Calculated properties

Compound & Method & Remark & Heat of reaction ΔH at 298 K [kJ/mol] \\
\hline
gas-phase protolysis Mo(N(CH3)2)4 + (CH3)3CNH2 → Mo((CH3)3CNH)(N(CH3)2)3 + HN(CH3)2 & PBE0-D3(BJ)//ωB97X-D3(BJ) & the same calculation in ωB97M-V missed its lab check on transition metals' reaction enthalpies & 4.7 \\